According to ωB97X-D3(BJ), the reactant complex of the gas-phase ligand exchange BBr(CH3)2 + Al(CH3)3 → B(CH3)3 + Al(CH3)2Br (singlet) has a d(B–Br) for the bond broken by the reaction of 1.98 Å, a MBO of the B–Br bond that breaks in the reaction of 1.09, a d(Al–C) for the bond broken by the reaction of 1.97 Å, a MBO of the Al–C bond that breaks in the reaction of 1.02, a boron–carbon distance for the bond that the reaction forms of 3.25 Å and a Mayer bond order of the new B–C bond made by the reaction of 0.04.